First-principles data

## H5AsP2O10 (space group P-1)
rev-vdW-DF2 results
energy of mixing from H5As3O10 and H5P3O10 in the P-1 structure: -49.55 meV/atom